Calculated properties

nickel(II) hexafluoroantimonate (P-1), absolute temperature 300 K
functional: r2SCAN+U+rVV10
upper cut-off frequency enclosing 50% of the integrated spectral thermal conductivity κ(ω) for 100 nm grains: 53 1/cm
upper cut-off frequency enclosing 90% of the integrated spectral thermal conductivity κ(ω) for 100 nm grains: 220 1/cm

silicon telluride (P-31m), absolute temperature 600 K
functional: r2SCAN+rVV10
upper cut-off frequency enclosing 50% of the integrated spectral thermal conductivity κ(ω) for 100 nm grains: 39 1/cm
upper cut-off frequency enclosing 90% of the integrated spectral thermal conductivity κ(ω) for 100 nm grains: 68 1/cm

MgZrSe3 (P21/m), at 600 K
functional: r2SCAN+rVV10
upper cut-off frequency enclosing 50% of the integrated spectral thermal conductivity κ(ω) for 100 nm grains: 49 1/cm
upper cut-off frequency enclosing 90% of the integrated spectral thermal conductivity κ(ω) for 100 nm grains: 128 1/cm

yttrium sulfide (Pnma), absolute temperature 600 K
functional: r2SCAN
upper cut-off frequency enclosing 50% of the integrated spectral thermal conductivity κ(ω) for 100 nm grains: 77 1/cm
upper cut-off frequency enclosing 90% of the integrated spectral thermal conductivity κ(ω) for 100 nm grains: 166 1/cm

lithium niobite (R3m), absolute temperature 600 K
functional: r2SCAN
upper cut-off frequency enclosing 50% of the integrated spectral thermal conductivity κ(ω) for 100 nm grains: 162 1/cm
upper cut-off frequency enclosing 90% of the integrated spectral thermal conductivity κ(ω) for 100 nm grains: 338 1/cm

Ca2SnTe3 (Immm), at 300 K
functional: r2SCAN+rVV10
upper cut-off frequency enclosing 50% of the integrated spectral thermal conductivity κ(ω) for 100 nm grains: 57 1/cm
upper cut-off frequency enclosing 90% of the integrated spectral thermal conductivity κ(ω) for 100 nm grains: 91 1/cm

Sr4FePtO8 (Cmmm), at 300 K
functional: r2SCAN+U
upper cut-off frequency enclosing 50% of the integrated spectral thermal conductivity κ(ω) for 100 nm grains: 68 1/cm
upper cut-off frequency enclosing 90% of the integrated spectral thermal conductivity κ(ω) for 100 nm grains: 235 1/cm

zinc orthostannate (Cmmm), absolute temperature 300 K
functional: r2SCAN
upper cut-off frequency enclosing 50% of the integrated spectral thermal conductivity κ(ω) for 100 nm grains: 97 1/cm
upper cut-off frequency enclosing 90% of the integrated spectral thermal conductivity κ(ω) for 100 nm grains: 253 1/cm